According to HLE17, a two-dimensional crystal of aluminum selenide (P3m1) (layer count 1) (remark: doubtful) has an electron affinity of 5.79 eV.
According to HISS+SOC, a (11$\bar{2}$0)-oriented surface of CsO$_3$Br (R3m) (16.1-Å-thick slab) has an electron affinity of 1.26 eV.
At the HSE level, the (110) surface of MnO2 (I4/m) (13.7 Å film) (remark: not the ground state) shows an electron affinity of 6.87 eV. In experiments on MnO2 (β, P42/mnm), the electron affinity is 5.29 eV (pyrolytic, high vacuum after heat treatment).
At the GGA-PBEsol level, a (110)-oriented surface of SrHN (I4mm) (10.6-Å-thick slab) shows an electron affinity of 1.31 eV.
At the HSE12s+SOC level, the (100) surface of CdHgOSe (Pca21) (16.7 Å film) (remark: doubtful: this k-mesh is coarse for a metal) shows an electron affinity of 4.99 eV.
At the PBEsol+D3 level, a (100)-oriented surface of In$_5$As$_2$Sb$_3$ (Imm2) (9.0-Å-thick slab) shows an electron affinity of 3.78 eV.
At the r²SCAN level, a (11$\bar{2}$0)-oriented surface of CaZnSbH (R3m) (6.4-Å-thick slab) shows an electron affinity of 3.27 eV.
At the r²SCAN level, a (010)-oriented surface of In$_2$Ga$_3$P$_2$Sb$_3$ (Cm) (8.5-Å-thick slab) shows an electron affinity of 3.88 eV.